Simulation summary

| compound | space group | case | theory | remark | result |
|---|---|---|---|---|---|
| CuNiZnZr | F-43m | - | r2SCAN-L | - | ΔH_f -0.3 eV atom⁻¹ |
| Zr2Co2BiSb | P-4m2 | 1 + 1 superlattice | vdW-DF2 | doubtful | conduction-band effective mass 1.71 m0 |
| Ag3F7Ti | R3m | +2% uniaxial strain parallel to [11-20] | DFT (r2SCAN) | - | mean atomic volume 13 A^3/atom |
| Cl5CoFSn | P1 | at 2 GPa | HISS | - | mean atomic volume 20 A^3/atom |
| Al3BP4 | Amm2 | same cell size and shape as Ga3BP4 | HISS | - | calculated smallest direct gap 2.157 eV |
| FeMn3Ni4Pt | Imm2 | - | DFT-PBEsol | not the ground state | alloy formation enthalpy from the I4/mmm parent compounds FePt4Ni4 and FeMn4Ni4 31.25 meV atom⁻¹; ν_H 0.275; speed of sound (longitudinal, polycrystalline) 5.116 km s⁻¹; S-wave velocity of the polycrystalline material 2.852 km s⁻¹; θ_D from elastic constants 417.1 K |
| Ir2Sc3Sn3 | P-62m | - | PET-OMat-S (machine-learned potential) | - | elastic constant C44 64.13 GPa; ν_H 0.278; speed of sound (longitudinal, polycrystalline) 4.368 km s⁻¹; S-wave velocity of the polycrystalline material 2.423 km s⁻¹; θ_D from elastic constants 294.8 K |
| Nb4Mn | I4/m | +1% biaxial strain in the (001) plane | PET-MAD-S 1.6 (machine-learned potential) | - | energy relative to the unstrained structure 3.364 meV atom⁻¹; direction-averaged in-plane stress σ_ip (positive for tension) 3.117 GPa |
| CdF10HgIn2 | P-1 | - | DD-r2SCANH | - | calculated energy band gap 7.0 eV |
| MnO2Pd | R-3m | same cell size and shape as PdCoO2 | PET-OMat-S (machine-learned potential) | - | lowest optical phonon frequency at Γ (imaginary shown as negative) -185.5 cm⁻¹ |
| dichlorodifluoromethane | Fdd2 | at 3 GPa | r2SCAN+D3(BJ) | - | mean atomic volume 16 A^3/atom |
| Cs2P2Si | Ibam | - | DFT-PBEsol | - | lowest optical phonon frequency at Γ (imaginary shown as negative) 38.82 cm⁻¹; ⟨ε_∞⟩ 5.854; directionally averaged long-wavelength refractive index 2.420 |
| BaSrO4 | Cmmm | +0.5% biaxial strain in the (100) plane | RS-DDH | - | calculated smallest direct gap 5.491 eV |
| Ge3Hf3N8 | R-3m | - | WC | doubtful: it includes the strain energy of another functional's geometry | alloy formation enthalpy from the Fd-3m parent compounds Ge3N4 and Hf3N4 179.8 meV atom⁻¹ |
| CdMgP4Si2 | I-4 | - | PET-MAD-S 1.6 (machine-learned potential) | - | mean atomic volume 21 A^3/atom |
| BaBiBrMg | R-3m | - | r2SCAN+SOC | - | harmonic mean of the directional hole effective masses 0.248 m0 |
| Mg3STe3Zn | R3m | - | DFT-PBEsol | - | lowest optical phonon frequency at Γ (imaginary shown as negative) 54.18 cm⁻¹; ⟨ε_∞⟩ 6.058; directionally averaged long-wavelength refractive index 2.461; birefringence n_∥ − n_⊥ relative to the optic axis -0.038 |
| CGe2Si | P-4m2 | - | DFT-PBEsol | - | mean atomic volume 16 A^3/atom |
| Ag2PbS2Se2Ti | C2 | same cell size and shape as Ag2PbSnS2Se2 | WC | doubtful: the gap is so narrow that the bands may be crossed or inverted | calculated energy band gap 0.1 eV |
| SSeSi | Ima2 | at 8 GPa | evGW@r2SCAN | - | calculated smallest direct gap 3.452 eV |
| Al3In2P4Sb | R3m | (11-20) plane strained biaxially by +1% | DFT-PBEsol | - | mean atomic volume 24 A^3/atom |
| half-Heusler TiPdSn | F-43m | - | PBEsol+DMFT | - | maximum long-time d-shell magnetic moment in the paramagnetic phase 0.000 Bohr magnetons; instantaneous d-shell moment (maximum over sites) 1.638 Bohr magnetons |
| BaCdCu | P-6m2 | - | DFT-PBEsol | - | directionally averaged resistivity–mean free path product 14.42 10⁻¹⁶ Ω m²; ab-plane ρ × λ 13.07 10⁻¹⁶ Ω m²; ρλ along the c-axis 18.18 10⁻¹⁶ Ω m²; ν_H 0.373; speed of sound (longitudinal, polycrystalline) 2.800 km s⁻¹; S-wave velocity of the polycrystalline material 1.260 km s⁻¹ |
| TaW3 | Immm | +2% biaxial strain in the (001) plane | DFT (LDA) | - | calculated energy band gap 0.0 eV |